Compound, Symmetry, Method, Remark, Result
monoclinic Hg(NO3)(OH) (mercury(II) hydroxide nitrate), No. 14, r2SCAN+rVV10, elastically unstable, elastic constant C46 0.2 GPa
orthorhombic Ga2Ca2O5, No. 46, r²SCAN, -, elastic constant C11 214 GPa; elastic constant C12 125 GPa; elastic constant C13 97.2 GPa; elastic constant C22 252 GPa; elastic constant C23 75.2 GPa; elastic constant C33 246 GPa
BaMgAl2Si, Imm2, r²SCAN, -, elastic constant C44 52.7 GPa; elastic constant C55 40.2 GPa; elastic constant C66 42.3 GPa
Ag2Cu3F8, C2/m, r²SCAN, -, elastic constant C11 48.3 GPa; elastic constant C12 34.6 GPa; elastic constant C13 43.0 GPa; elastic constant C22 119 GPa; elastic constant C23 42.4 GPa; elastic constant C33 68.0 GPa
Ca5Mg3, Cmmm, r²SCAN, -, elastic constant C44 5.5 GPa; elastic constant C55 24.7 GPa; elastic constant C66 22.5 GPa
triclinic BiCdSb, No. 1, r2SCAN+rVV10, -, elastic constant C11 87.1 GPa; elastic constant C12 44.6 GPa; elastic constant C13 42.3 GPa; elastic constant C22 76.9 GPa; elastic constant C23 47.8 GPa; elastic constant C33 80.6 GPa
orthorhombic Pt3CoV2, No. 65, r²SCAN, -, elastic constant C11 313 GPa; elastic constant C12 189 GPa; elastic constant C13 147 GPa; elastic constant C22 293 GPa; elastic constant C23 149 GPa; elastic constant C33 361 GPa
hexagonal Ga3RhNi2Zr3, No. 189, r²SCAN, -, elastic constant C11 255 GPa; elastic constant C12 99.5 GPa; elastic constant C13 131 GPa; elastic constant C33 184 GPa; elastic constant C44 87.8 GPa